{"compound": "(Al, W) co-doped monoclinic HfO2 (P21/c) with 6.25% Al and 3.12% W on the cation sites", "system": "unstressed, disorder represented by a single Hf29Al2WO64 quasirandom cell", "method": "r2SCAN+rVV10", "remark": "not checked against measurements", "bulk modulus (Voigt–Reuss–Hill average) [GPa]": 201, "Hill shear modulus, G_H [GPa]": 96}